DFT results

r²SCAN+D3(BJ) gives K2ThI5Br in Cm a largest normal-mode wavenumber at the simulation cell's Brillouin-zone center of 171.9 cm⁻¹.

HSE06 gives orthorhombic strontium peroxide in #33 a largest normal-mode wavenumber at the simulation cell's Brillouin-zone center of 942.4 cm⁻¹.

r²SCAN predicts that wurtzite boron arsenide in #186 has a largest normal-mode wavenumber at the simulation cell's Brillouin-zone center of 729.3 cm⁻¹.

SevenNet-0 (machine-learned potential) gives monoclinic Ni4Au intermetallic in #12 a largest normal-mode wavenumber at the simulation cell's Brillouin-zone center of 302.7 cm⁻¹.